We ran ωB97X-D3(BJ) on the transition state of the gas-phase protolysis Cu(dmap)2 + N2H4 → Cu(NH2NH)(dmap) + Hdmap (doublet path; Hdmap: 1-dimethylamino-2-propanol, dmap: 1-dimethylamino-2-propoxide) and found that its H-O distance (forming bond) is 1.29 Å and its H-O Mayer bond order (forming bond) is 0.45.

When an O vacancy with 2 N replacing 2 neighboring O near the a-SiO2/a-InGaZnO4 interface (model 2) (in the amorphous InGaZnO4, 3.2 Å away from interface 1) is calculated with TASK (remark: one site in one model; shallow levels aren't counted; involves a charge at which two N have bonded as N2 or its anion; the defect moves or rebonds away from this site; a nearby site is lower; a lower state of another sort isn't counted; includes a wider rearrangement of the stack), the stable charge with the Fermi level at the VBM of amorphous InGaZnO4 is 6 e.

We ran r²SCAN on a Ga atom (bonded to 4 O; 3.20 Å from the defect) at interstitial H (charge +1; as a hydroxyl; nearest metals Ga at 2.5 Å, Ga at 2.5 Å, Ga at 2.8 Å, Ga at 2.9 Å and Ga at 3.2 Å) in amorphous Ga2O3 (remark: such values missed their lab check; a learned potential made the glass; includes a lasting rearrangement of the glass) and found that its quadrupole coupling C_Q of ⁷¹Ga is -13.5 MHz and its field-gradient asymmetry η is 0.75.

When Fe(Hf) in ordered Hf0.5Zr0.5O2 (Pc) (spin-polarized, total moment 5 μB at charge state -1 and 4 μB at charge state -2) is calculated with HSE (remark: the host also self-traps holes; such barriers missed their lab check, and real ones can be far lower), the classical capture barrier from the configuration-coordinate curves (hole capture at charge -2) is 1.66 eV and the Marcus capture barrier (hole capture at charge -2) is 1.45 eV.

When solid Mg(thf)(C5H5)2 (molecular crystal, space group C2/c, 2 formula units per primitive cell) is calculated with r2SCAN+rVV10//rev-vdW-DF2 (remark: the same calculation in rev-vdW-DF2 missed its lab check on differences between like compounds; melting and decomposition are ignored; a very soft mode may overstate the entropy and pressure), the log10 of the vapor pressure in Pa (25 °C) is -5.0, the log10 of the vapor pressure in Pa (75 °C) is -1.6, the log10 of the vapor pressure in Pa (125 °C) is 0.9, the log10 of the vapor pressure in Pa (175 °C) is 2.8 and the sublimation temperature at a vapor pressure of 1 Torr is 429 K.

We ran r2SCAN+rVV10 on the ligand transfer F* + SiCl3(CH3) → Cl* + SiFCl2(CH3), which hands Cl to a top Si atom (originally bonded to 3 O and 1 F) on amorphous SiO2 with 4.1×10¹⁴ F atoms/cm² (surface unit cell of 1.45 nm²) (remark: not checked against measurements; one patch of a glass that a learned potential made; the surface is metastable, as it has a lower form) and found that its adsorption energy before reaction (negative if bound) is -0.50 eV, its reaction energy (from the separated reactants to the separated products) is 0.05 eV, its reaction energy (from the separated reactants to the adsorbed products, before desorption) is -0.20 eV and its desorption energy of the gaseous product is 0.25 eV.

We ran r2SCAN on HSE06 geometries on Mn(B) in cubic BN (F-43m) (charge +2, spin 1, about Td symmetry, nucleus: B with 4 N at 1.56 to 1.57 Å, 3.63 Å from the atom with the most spin, mean of 6 alike) and found that its quadrupole coupling eQVzz/h of ¹¹B is -0.24 MHz and its net spin on the atom (in its Voronoi cell) is 0.000 electrons.

When a T-phase (P42/nmc) Hf0.5Zr0.5O2 (101) film with 6 layers of metal ions and vacuum on both sides (3.6 × 3.6 × 5.2 Å indexing cell, Hf and Zr planes alternating, bare, 2 Hf replaced by Lu with 1 O vacancy per 45 Å², dopants in the central layers) is calculated with r2SCAN+rVV10 (remark: not checked against measurements; the doped film is only metastable; includes a rearrangement of a face), the solution energy (taking up bixbyite Lu2O3 and giving off monoclinic HfO2) is -0.072 eV per Lu and the magnitude of the change on doping in the vacuum-level step is 0.41 eV.

We ran r2SCAN with semicore states on an In atom (bonded to 6 O at 2.09 to 2.25 Å) in amorphous In2O3 (non-defective cell, melt-quench realization 7) (remark: such values missed their lab check, which had only other elements; a learned potential made the glass) and found that its quadrupole coupling C_Q of ¹¹⁵In is -117 MHz.

We ran transition-state theory on ωB97M(2)//PBE0-D3(BJ) on the gas-phase reaction GaMe2(NiPr2) → GaHMe2 + iPrN=CMe2 (remark: not checked against measurements) and found that its log10 of the high-pressure rate constant in s⁻¹ (200 °C) is -2.4, its log10 of the high-pressure rate constant in s⁻¹ (300 °C) is 0.4 and its log10 of the high-pressure rate constant in s⁻¹ (400 °C) is 2.4.

When an O atom (neighbours Ga at 1.86 Å (which has 4 O), Ga at 1.87 Å (3 O), In at 2.27 Å (6 O); 2.2 Å from the defect) at an O vacancy (charge 0; the missing O was bonded to 1 In and 2 Ga; nearest metals Ga at 1.2 Å, In at 2.2 Å, Ga at 2.6 Å, Ga at 2.8 Å and Ga at 3.5 Å) in non-crystalline In-Ga oxide of metal composition In:Ga = 1:2 is calculated with r2SCAN with half a core hole (remark: such values missed their lab check; a learned potential made the glass), the shift of the onset of the O K-edge absorption (relative to the same atom without the defect) is -0.20 eV and the shift of the centroid of the O K-edge absorption (relative to the same atom without the defect) is -0.62 eV.

When the surface reaction CH3CH2OH(ads) + O(ads) → CH3CH2O(ads) + OH(ads) on Ru(0001) bearing 9.8 preadsorbed O per nm² (1.02 nm² surface supercell) is calculated with harmonic transition-state theory on rev-vdW-DF2 (remark: this method missed its lab check on clean surfaces' barriers; a lower minimum lies just before the saddle), the log10 of the forward rate constant in s⁻¹ (200 °C, per site at unit coverages) is 10.5, the log10 of the forward rate constant in s⁻¹ (300 °C, per site at unit coverages) is 10.9 and the log10 of the forward rate constant in s⁻¹ (400 °C, per site at unit coverages) is 11.2.

We ran HSE06-D3(BJ)//r2SCAN+rVV10 on the reaction SbH* → Sb* + H* (decomposition of an adsorbed fragment; the group's H moves to a surface Ge atom that is two bonds from its site) bridging the two atoms of one dimer (Ge and Ge) on otherwise adsorbate-free Ge(001)-(2×1) (surface cell area 2.56 nm²) (remark: not checked against measurements) and found that its reaction energy is 0.21 eV.

When cubic GaSb (F-43m) (under (111)[-1-12] shear, all other stress components relaxed) is calculated with r²SCAN, the shortest Ga-Sb distance (among the unstrained crystal's neighbours, at the highest stress) is 2.61 Å and the longest Ga-Sb distance (among the unstrained crystal's neighbours, at the highest stress) is 2.79 Å.

We ran r2SCAN with semicore states on an O atom (bonded to 2 In and 1 Zn at 1.92 to 2.06 Å) in amorphous In-Zn oxide (In:Zn = 2:1) (defect-free, quenched sample 4) (remark: such values missed their lab check; a learned potential made the glass) and found that its quadrupole coupling C_Q of ¹⁷O is 4.60 MHz.

We ran PBEsol on r2SCAN geometries on Hf substituting for Ta in amorphous Ir45Ta55 (arithmetic mean over sites) (remark: not checked against measurements; a learned potential made the glass; only 1 site gave a value; sites were chosen for an easy hop of the host's atom) and found that its binding energy to a neighbouring Ta vacancy (positive if they attract) is 0.64 eV and its barrier to hop into a neighbouring Ta vacancy is 0.05 eV.